Simulation summary

Formula; Space group; System; Functional; Remark; Result
monoclinic GeMg2O4Sn; Cm; -3% strain applied along the [100] axis; LDA; doubtful; hole conductivity effective mass (directional harmonic mean) 1.624 m0
Sr2ZnMoO6; I4/m; -; r2SCAN; doubtful; hole conductivity effective mass (directional harmonic mean) 0.818 m0
trigonal Ge2SbScTe5; P3m1; biaxially strained by -0.75% in the (0001) plane; LDA; -; hole conductivity effective mass (directional harmonic mean) 0.141 m0
trigonal CdHgS8Zn6; P3m1; [11-20]–[1-100] shear strain: +4.5%; PBEsol; -; "hole conductivity effective mass (directional harmonic mean) 0.446 m0; E_strained − E_unstrained 3.488 meV per atom; σ_shear 1.206 GPa"
rhombohedral GeSeSn4Te4; R3m; keeping the Pb4GeSeTe4 lattice; PBEsol; -; hole conductivity effective mass (directional harmonic mean) 0.156 m0
monoclinic aluminium niobate (AlNbO4); P21/c; under 6 GPa; PBEsol; -; hole conductivity effective mass (directional harmonic mean) 1.608 m0
cubic O6PbSr2Ti; Fm-3m; -; PBE; doubtful; hole conductivity effective mass (directional harmonic mean) 1.184 m0
rhombohedral BaTiO3; R3m; +3% uniaxial strain along [0001], other dimensions held; PBEsol; doubtful; hole conductivity effective mass (directional harmonic mean) 1.238 m0